DFT results

Task: estimate the DD-PBE0 on HSE06 geometries result for the Hf_{In}–F_{i} complex in bixbyite In2O3 (charge +1, spin 1/2, on the In site with 6 O at a mean 2.19 Å, about C1 symmetry, nucleus: In with 6 O at 2.09 to 2.23 Å, 2.13 Å from the atom with the most spin) (remark: a lower, rearranged state exists).
Answer: e²Qq/h of ¹¹⁵In 134 MHz and spin density integrated over the atom's Voronoi cell -0.005 electrons